Calculated properties

When ordered Ba0.5Sr0.5ZnSn0.5Si0.5 (P3m1) is calculated with r²SCAN, the formation energy is -0.54 eV/atom.
We ran r2SCAN+rVV10 on C16H12CoN2O4 (Cc) and found that its formation energy is -0.21 eV/atom.
We ran r²SCAN on MgYCa (I4mm) and found that its formation energy is 0.00 eV/atom.
When Ru2LaB2 (Fddd) is calculated with r²SCAN, the formation energy is -0.59 eV/atom.
When BeRbH3 (P21/c) is calculated with r²SCAN, the formation energy is -0.32 eV/atom.
We ran r2SCAN+rVV10 on Cs4RbCa3Br12 (Im-3m) and found that its formation energy is -2.01 eV/atom.
When C17H12FN3OS2 (P-1) is calculated with r2SCAN+rVV10, the formation energy is -0.07 eV/atom.
When Ga4AuPd3La2 (P-4m2) is calculated with r²SCAN, the formation energy is -0.84 eV/atom.